First-principles data

compound	symmetry	system	functional	surface formation energy [J m-2]
Nb4Re	R-3m	(01-15) surface	DFT (r2SCAN)	2.58
tetragonal RbAu2Bi4	P42/mnm	(2 0 1) slab	r2SCAN+rVV10	0.49
rhombohedral Mg3Ag4In	R-3m	(01-18) slab	DFT (r2SCAN)	0.85
orthorhombic Cu2CoTeO6	I212121	(0 1 1) slab	r2SCAN+U	1.08
monoclinic Pd8Au3	C2/m	(1 1 2) slab	DFT (r2SCAN)	1.37
Gd3Au2In3	P-62m	(11-20) surface	r2SCAN+rVV10	1.26
monoclinic Sr3Ga2P4	C2/c	(1 0 0) slab	r2SCAN+rVV10	0.78
monoclinic ScHf6N	C2/c	(2 0 -1) slab	DFT (r2SCAN)	2.00